Calculated properties

Q: What does r2SCAN+rVV10//rev-vdW-DF2 give for CH3OH(ads) → CH3O(ads) + H(ads) on Ir(211) with 1.6 nm⁻² of preadsorbed hexafluoroacetylacetonate (1.82 nm² cell, hfac: hexafluoroacetylacetonate) (remark: the same calculation in rev-vdW-DF2 missed its lab check on clean surfaces' barriers; the clean surface's cell may differ in width)?
A: The ΔE_a,app (covered − clean), with gas-phase reference states is -0.29 eV.

Task: estimate the optB88-vdW//rev-vdW-DF2 result for the reaction HCOOH* → COOH* + H* on Rh(111) precovered with 1.9 acac per nm² (1.57 nm² cell, acac: acetylacetonate) (remark: the same calculation in rev-vdW-DF2 missed its lab check on clean surfaces' barriers; the clean surface's value is doubtful; the clean surface's cell may differ in width).
Answer: ΔE_a,app (covered − clean), with gas-phase reference states -0.12 eV

Task: estimate the RPBE//rev-vdW-DF2 result for Mo(PF3)6* dissociation into Mo(PF3)5* and PF3* on N-precovered Mo(110) (4.6 N/nm²) (lateral cell area: 1.75 nm²) (remark: the layer rearranges into a higher form than its reference, and a lower one may exist; the search may have missed a lower arrangement of the layer; only an estimate, as no saddle converged; the clean surface's cell may differ in width; the clean surface's value is doubtful).
Answer: ΔE_a,app (covered − clean), with gas-phase reference states 0.64 eV

Task: estimate the optB88-vdW//rev-vdW-DF2 result for the reaction Ru(dmpd)2* + O* → Ru(CH3C(CH)CHC(CH2)CH3)(dmpd)* + OH* on Ru(0001) precovered with 5.0 O per nm² (1.59 nm² cell, dmpd: 2,4-dimethylpentadienyl) (remark: the same calculation in rev-vdW-DF2 missed its lab check on clean surfaces' barriers; the clean surface's cell may differ in width).
Answer: ΔE_a,app (covered − clean), with gas-phase reference states 0.40 eV